Task: estimate the r2SCAN meta-GGA result for Co1 Ga1 Se8 V3 (space group R3m).
Answer: shear modulus G 38.0 GPa, Young's modulus of elasticity 94.4 GPa, Poisson ratio (ν) 0.24, density ρ 5.68 g/cc, bulk modulus −V(∂P/∂V) 60.6 GPa and universal elastic anisotropy (A$_{U}$) 0.50

Task: estimate the r2SCAN meta-GGA result for Cl1 F5 Na1 (space group Cmcm).
Answer: theoretical electronic band gap 0.00 eV